Calculated properties

cooperite (PtS), biaxial ε_∥ = -3%, (100) plane by MACE-MPA-0 (machine-learned potential) => strain energy per atom 27.91 meV per atom, mean in-plane stress (negative in compression) -8.128 GPa
In2AlSb3 (space group I-4m2, #119), biaxial ε_∥ = -0.5%, (001) plane by r²SCAN => lowest zone-centre optic mode frequency (negative when imaginary) 41.10 1/cm